First-principles data

We ran r2SCAN+rVV10 on a single C atom adsorbed on Ag(111) and found that its shortest interatomic distance to Ag at the equilibrium adsorption site (lowest in energy) is 2.05 Å, its height h at the preferred adsorption site, above the top atom of the clean surface is 1.07 Å, its Bader charge in the most favourable adsorption site is -0.52 e, its absolute Hirshfeld spin moment of the adatom at its most stable site is 0.00 μB and its E(hcp) − E(fcc) is 0.070 eV.